Formula  Space group  Case  Functional  Remark  Result
elementary step CH₃OH* → CH₃* + OH* on CoSi(100) with mixed Co/Si termination  -  -  RPBE//rev-vdW-DF2  not checked against measurements  reaction energy for separately adsorbed reactants and products -0.97 eV
Mo(CO)₆ adsorption on TiN(111) carrying a complete O overlayer in the positions of the next N plane  -  undissociated, 1.08 molecules/nm²  r²SCAN+rVV10  not checked against measurements; an idealized termination  energy of adsorption, negative when adsorption is favorable -0.47 eV
hydroxylated monoclinic ZrO2(001), with 7.5 bridging OH per nm²  -  reaction O-H* + Ti(OiPr)4 → O-Ti(OiPr)3* + iPrOH (first ligand exchange), 1.07 nm² cell  r²SCAN+rVV10  crowded by its periodic images  Bader net atomic charge on the reacting H atom, transition state 0.63 e; Bader net atomic charge on the reacting Ti atom, transition state 2.33 e
Al  Fm3̄m, cubic  Nb on Al's site at the coherent twin boundary on (111)  r²SCAN (VASP)  not checked against measurements; the reference site may not be converged  E_seg at the site nearest the fault plane, negative for binding -0.066 eV
an adatom of Fe on free-standing monolayer 2H-MoS2  -  -  rev-vdW-DF2  such values missed their lab check  (+2/+1) double donor level above the valence band -0.84 eV; (+2/+1) double donor level below the conduction band 2.57 eV; absolute (+2/+1) transition level (vacuum level = 0) -7.00 eV; (+1/0) donor level above the valence band 0.62 eV; (+1/0) donor level below the conduction band 1.11 eV; absolute (+1/0) transition level (vacuum level = 0) -5.54 eV
interstitial F in amorphous In-Ga oxide (In:Ga = 1:5)  -  at a site where it rests at charge -1 as a fluoride ion, with F bonded to Ga at 1.98 Å, Ga at 2.01 Å, Fermi level at the conduction band minimum, against ½F2  HSE06 (relaxed in HSE06)  a learned potential made the glass; not checked against measurements; one site in one model  E_f (q = -1) -3.30 eV
Ge substituting for one Ni atom at a depth of 1.4 Å in Al-terminated NiAl(100)  -  -  BEEF-vdW on rescaled rev-vdW-DF2 geometries  the same calculation in rev-vdW-DF2 missed its lab check on pure metals; the clean slab may be magnetic; metastable, as the impurity lies over 1 eV lower away from the site  E_sub (Ge from Ge(s), Ni to FM Ni(s)) 2.27 eV
amorphous SiO2 with 4.1 OH per nm²  -  reaction O-[C3H9Si]* + MoO2Cl2 → O-MoOCl2(O[C3H9Si])* at a full inhibitor layer of hexamethyldisilazane (bound by SiMe3(NHSiMe3) + H* → SiC3H9* + SiC3H11N; 2.8 per nm²), 1.45 nm² cell  r²SCAN+rVV10  not checked against measurements; one patch of a glass that a learned potential made; the slab has a lower form  energy of the transition state with respect to the separated reactants 1.01 eV; E_a from the adsorbed state 1.43 eV; energy of the adsorbed products relative to the separated reactants -0.40 eV
clean α-Al₂O₃(0001) surface  -  surface Al atom (bonded to 3 O, and to Cl of the adsorbate; 0.4 Å above the adsorbate-free surface's top heavy atom; one of 3 alike) beside intact adsorbed HfCl4, adsorption density 0.73 nm⁻²  PBEsol ΔSCF on r²SCAN+rVV10 geometries  its lab check passed, but had no case like this; its calibration, in a metal, may not carry over; at best metastable, as a reacted form is lower  Al 2p3/2 XPS peak position on a binding-energy scale zeroed at the adsorbate-free surface's vacuum level and calibrated with one measured line 78.94 eV
otherwise clean Si(001)-(2×1) surface  -  loss peak (mostly the antisymmetric Si-H stretch of SiH2 bonded to Ge and Si) in the infrared difference spectrum (after less before, reacting groups only, field normal to the surface, 20 cm-1 line width) of the step SiH2* → SiH* + H* (bridging neighbouring atoms of two dimers in one row (Si and Ge)), cell area 2.4 nm²  r²SCAN+rVV10  not checked against measurements; this method's intensities are noisy on Si and Ge, and weak ones by twofold or more; the product may have lower forms  decrease in IR intensity per cell (single-line equivalent, matched by peak height) 40 km/mol
NH₃(a) → NH₂(a) + H(a) on the Ru(0001) surface with a preadsorbed oxygen density of 7.9 atoms/nm²  -  surface cell area 1.02 nm²  RPBE//rev-vdW-DF2  -  forward barrier E_a,fwd, referenced to the adsorbed reactant 1.85 eV; activation barrier for the back reaction starting from separately adsorbed products 0.97 eV; apparent activation energy relative to the gas-phase reactant 1.02 eV; transition-state destabilization relative to the clean surface, both energies referenced to the gas (positive = less stable) 0.30 eV
reaction Sc(Me-amd)3(g) + 2 [AlCl3]2(g) + 4 H2(g) → Al3Sc(s) + Al(Me-amd)Cl2(g) + 2 CH3CHNCH3(g) + 2 HCN(g) + 10 HCl(g)  -  Me-amd: N,N'-dimethylacetamidinate  ωB97M(2) with measured sublimation enthalpies and rev-vdW-DF2's formation energy of the solid  the same calculation in ωB97M-V missed its lab check  heat of reaction at 298 K (ΔH) 16.66 eV
polar Pca2₁ orthorhombic Hf₀.₅Zr₀.₅O₂  -  (111) film, 0% biaxial strain, one Hf₁₆Zr₁₆O₆₄ SQS  r²SCAN+rVV10  -  ECN of Hf 6.8; average first-shell bond length of Hf 2.133 angstrom; ECN of Zr 6.8; average first-shell bond length of Zr 2.146 angstrom; ECN of O 3.4; average first-shell bond length of O 2.138 angstrom
Cu (111), bare  -  reaction [C4H10N]* + Hf(NMe2)4 → NMe2* + [C4H10N]Hf(NMe2)3 (Hf(NMe2)4 = tetrakis(dimethylamido)hafnium) at a full inhibitor layer of butylamine (bound by BuNH2 → C4H10N* + ½ H2; 6.1 per nm²), less one molecule per cell,, 1.48 nm² supercell  optB88-vdW//r²SCAN+rVV10  not checked against measurements; a higher saddle may lie on the way; an inhibitor lifts off the surface, over an unknown barrier; includes a rearrangement of the surface; the top may be a constrained point on the way into the layer  energy of the transition state with respect to the separated reactants 0.80 eV
P on the Sc site at the coincidence interface between Al₃Sc(111) and O-terminated α-quartz SiO₂(0001)  -  1 solute per 0.87 nm², 3:4 surface unit cell match, twist angle 30°, SiO₂ strain 1.7% and 1.7%  r²SCAN  this method missed its lab check; an idealized interface, with no sites tried inside the SiO2; the partner has distorted; a lower structure may exist; the conductor would break within itself first; the fracture surfaces are metastable; the bare oxygen-rich face may have a lower form  Rice-Wang change in work of separation per solute atom, solute on the Al₃Sc fracture surface (negative if embrittling) -0.14 eV; change in ideal work of separation per unit area on solute segregation, solute remaining on the Al₃Sc surface -0.03 J m-2
Al₅Mo  R3̄c, rhombohedral  Mo on Al's site paired with interstitial Al, energetically most favorable configuration among those sampled  RPBE + dilute-defect thermodynamics with r²SCAN vibrations  not checked against measurements  lg c_d at thermal equilibrium, 400 °C, stoichiometric material, c_d per lattice site -39.9; log10 c_eq (per lattice site) at 400 °C, Al-rich by 0.2 at.% -42.7; log10 c_eq (per lattice site) at 400 °C, Mo-rich by 0.2 at.% -30.0
HCOO* on Ir(111)  -  -  r²SCAN+rVV10//rev-vdW-DF2  the same calculation in rev-vdW-DF2 missed its lab check  formation energy w.r.t. H₂O(g) + CH₄(g) + H₂(g) 1.13 eV
P21/c HfO₂  -  coherent with the (011) plane of the polar phase at 0% biaxial strain, in its own most stable orientation  r²SCAN+rVV10  not checked against measurements  shortest pseudocubic lattice parameter 5.080 angstrom; median of the three pseudocubic lattice parameters 5.231 angstrom; longest pseudocubic lattice parameter 5.384 angstrom
amorphous gallium-zinc oxide (2:1 Ga:Zn)  -  Ga atom (with a share of the trapped electrons; neighbours O at 1.88, 1.89 and 1.92 Å; nearest metal Ga at 2.41 Å; 4.38 Å from the defect) at interstitial H (charge -1; as a hydroxyl; nearest metals Ga at 2.5 Å, Ga at 2.5 Å, Zn at 2.9 Å, Ga at 3.0 Å and Ga at 3.2 Å)  r²SCAN ΔSCF  not checked against measurements; a learned potential made the glass; metals trap two of the electrons, and in HSE06 such forms are almost never as stable as charge +1; includes a lasting rearrangement of the glass; without the cell's charged background, about 0.2 eV higher per unit of positive charge  Ga 2p chemical shift in binding energy, referenced to the average of all Ga sites in the defect-free film -0.79 eV
D011 Al₃Ni  -  monocrystalline with (001) top facet, current flow along [100], zero surface specularity  r²SCAN + a Boltzmann size-effect model  not checked against measurements; its bulk resistivity comes from a calculation that missed its lab check  square-wire resistivity at 295 K and 5 nm linewidth 52.2 μΩ·cm; square-wire resistivity at 295 K and 10 nm linewidth 32.7 μΩ·cm; square-wire resistivity at 295 K and 20 nm linewidth 23.0 μΩ·cm
am-InGaZnO₄  -  O atom (bonded to 2 Ga and 2 Zn; to 2 Ga and 1 Zn without the defect; 3.63 Å from the defect) at interstitial H (charge -1; as a hydroxyl; nearest metals Zn at 2.3 Å, In at 2.4 Å, Zn at 2.4 Å, Zn at 2.5 Å and Zn at 2.8 Å)  r²SCAN  not checked against measurements; a learned potential made the glass; it may ionize in a larger cell; metals trap two of the electrons, and in HSE06 such forms are almost never as stable as charge +1; includes a lasting rearrangement of the glass; without the cell's charged background, about 0.2 eV higher per unit of positive charge; with the core hole its sign may differ  initial-state oxygen 1s core-electron binding energy minus its mean value in the film without defects 0.10 eV; initial-state oxygen 1s core-electron binding energy minus that of the same atom without the defect 0.05 eV
the gas-phase reaction Sn(iPr-amd)2 + H2O → Sn(OH)(iPr-amd) + HiPr-amd  -  iPr-amd: N,N'-diisopropylacetamidinato  ωB97M(2)//ωB97M-V  not checked against measurements; the saddle lies below the separated products; the reactants first form a complex; the barrier from the reactants' complex may be much higher  one-step enthalpic barrier at 298 K, measured from the isolated reactants -1.5 kJ/mol
zinc-blende AlAs  F-43m  N on As's site, neutral, 1e20 defects/cm³  HSE06 (partly with r²SCAN force constants) + T-matrix and Boltzmann transport  the same calculation in r2SCAN missed its lab check  average phonon-defect relaxation rate 1/τ at 0.5 THz, force-constant change only 0.0029 ns⁻¹; average phonon-defect relaxation rate 1/τ at 1 THz, force-constant change only 0.072 ns⁻¹; average phonon-defect relaxation rate 1/τ at 1.5 THz, force-constant change only 0.73 ns⁻¹; average phonon-defect relaxation rate 1/τ at 2 THz, force-constant change only 4.0 ns⁻¹; average phonon-defect relaxation rate 1/τ at 3 THz, force-constant change only 43 ns⁻¹; average phonon-defect relaxation rate 1/τ at 4 THz, force-constant change only 96 ns⁻¹
Σ51 (117)[1-10] symmetric tilt grain boundary in CsCl-type IrAl  -  -  r²SCAN  not checked against measurements  work of separation of the interface 4.08 J m-2
gaseous RhCl2⁺  -  quintet, cation of: rhodium dichloride  PBE0-D3(BJ)//ωB97X-D3(BJ)  a ground state's spin is unsure  ΔE_elec(triplet − quintet) 0.15 eV
wurtzite AlN with substitutional Zn on 6.25% of cations, charge-compensated by N vacancies on 2.08% of the N sublattice  -  zero pressure, one Al₄₅Zn₃N₄₇ SQS, single-domain state  HSE06  not checked against measurements  piezoelectric coefficient e33 1.56 C m⁻²; piezoelectric coefficient e31 -0.55 C m⁻²; piezoelectric coefficient e15 -0.32 C m⁻²; effective piezoelectric stress coefficient e31,f of a clamped film -1.03 C m⁻²
amorphous ZrF₄ (a-ZrF₄)  -  reaction Zr(acac)2* + 2 F* → Zr vacancy + ZrF2(acac)2(g) at a top Zr atom (originally bonded to 6 F), 1.39 nm² surface cell  RPBE//r²SCAN+rVV10  not checked against measurements; a state may be metastable; crowded by its periodic images; one site of one small amorphous model  E_des of the etch product 0.28 eV
CoSi2  Fm-3m  slip by 1/2[1-10] on (111), between atomic planes 1.52 Å apart, under 3% tensile strain along the plane's normal, counting the work against that constant stress  r²SCAN  not checked against measurements  γ_us (normal and lateral relaxation) 1716 mJ/m²; normalised shear displacement at the peak of the γ-line, relaxed laterally and along the normal 0.5
amorphous In-Ga-Zn-O (In:Ga:Zn = 2:1:1)  -  O atom (neighbours Ga at 1.88 Å (which has 3 O), Ga at 2.03 Å (5 O), Zn at 2.18 Å (3 O), In at 2.23 Å (5 O); 2.46 Å from the defect) at an O vacancy holding one H (charge -1; as H on metal; the missing O was bonded to 2 Ga and 1 Zn; nearest metals Ga at 1.7 Å, Ga at 1.9 Å, Zn at 2.4 Å, Ga at 2.6 Å and Ga at 3.7 Å)  HSE06 on r²SCAN geometries  such values missed their lab check; a learned potential made the glass; the structure isn't a minimum in HSE06; metals trap two of the electrons, and in HSE06 such forms are almost never as stable as charge +1  electric quadrupole coupling constant C_Q of the O-17 nucleus -2.95 MHz; asymmetry parameter of the nuclear quadrupole interaction 0.88
dissociation of adsorbed cyclo[CH₂CH₂CH₂CHCH] into cyclo[CH₂CH₂CHCHCH]* and H* on Ni/Si-terminated NiSi(111)  -  -  r²SCAN+rVV10//rev-vdW-DF2  the same calculation in rev-vdW-DF2 missed its lab check  forward barrier E_a,fwd, referenced to the adsorbed reactant 1.24 eV; apparent activation energy relative to the gas-phase reactant -0.72 eV
gas-phase electron-impact dissociative ionization e + Ni(CO)₃(NH₃) → Ni(CO)₂(NH₃)⁺ + CO + 2e  -  -  r²SCAN-D4//ωB97X-D3(BJ)  not checked against measurements; the double hybrid and the other functionals disagree  E_th (thermochemical, 0 K) 8.65 eV
atomic F adsorbed on 4H-SiC(0001), with one H on each top Si atom  -  coverage 1.02 per nm², reacted: on 1 Si, H came loose from the slab, and in the surface 1 Si-H bond opened  RPBE-D3//r²SCAN+rVV10  not checked against measurements; other products may be lower  reaction energy for chemisorption from the gas, with reaction at the surface (negative = exothermic) -2.59 eV